DFT results

formula	space group	method	result
tetragonal scheelite bismuth orthovanadate	#88	DFT (r2SCAN)	mean phonon frequency (Bi) 79 cm-1; mean phonon frequency (V) 398 cm-1; mean phonon frequency (O) 397 cm-1
MnCr2TeO8	#65	r²SCAN+U	mean phonon frequency (Mn) 335 cm-1; mean phonon frequency (Cr) 319 cm-1; mean phonon frequency (Te) 258 cm-1; mean phonon frequency (O) 490 cm-1
yttrium dioxycarbonate	#63	DFT (r2SCAN)	mean phonon frequency (Y) 187 cm-1; mean phonon frequency (C) 1021 cm-1; mean phonon frequency (O) 478 cm-1
ZnNiP4O12	C2/c	r²SCAN+U	mean phonon frequency (Zn) 166 cm-1; mean phonon frequency (Ni) 224 cm-1; mean phonon frequency (P) 644 cm-1; mean phonon frequency (O) 536 cm-1